DFT results

formula & symmetry & system & theory & defect formation enthalpy ΔHf [eV] \\
\hline
enargite-type Cu3PS4 & - & V_Cu^{0} defect (site 2 of 2), 32-atom supercell, referenced to the pure elements & GGA-PBEsol & 0.50 \\
ordered Mg0.75Zn0.25O & P-42m & V_Mg^{0} defect (site 2 of 2), referenced to the elemental phases, 32 atoms per supercell, biaxial ε∥ = -1% in (001) & GGA-PBE & 8.27 \\
zinc-blende CdTe & - & V_Cd^{0} defect, 32-atom host supercell, Cd-rich regime & WC & 2.34 \\
MoW2N3 & R32 & neutral N vacancy, 24-atom cell, from the pure elements & GGA-PBE & -0.17 \\